Calculated properties

mBEEF gives Mg₅Co₆Al [Immm, #71] (remark: doubtful: it includes the strain energy of another functional's geometry) a formation energy of 0.04 eV/atom.

PBEsol+DMFT gives FePt₄AgGa₂ [P4/mmm, #123] (remark: not the ground state) a largest lasting moment of a d shell in the paramagnet of 2.793 μB and a largest instantaneous moment of a d shell of 2.932 μB.